First-principles data

When betaII-lithium orthovanadate (pressure: 6 GPa) is calculated with DFT-PBEsol (remark: doubtful), the hole mass (harmonic mean over directions) is 3.091 m_e.

When InGaAs2N4 (space group P3m1, trigonal) is calculated with PET-OMAD-S (machine-learned potential), the bulk modulus is 124 GPa.

We ran DFT (LDA) on intermetallic AgAl3 (space group P4/mmm, tetragonal) (-3% (001) biaxial strain) (remark: doubtful) and found that its density of states within about 0.2 eV of the Fermi level is 0.348 states/eV per atom and its mean Fermi velocity is 9.603 10⁵ m/s.

We ran PET-OMat-S (machine-learned potential) on the hafnium titanium sulfide HfTiS4 (space group P-4m2, tetragonal) and found that its volume is 19.5 Å³ per atom.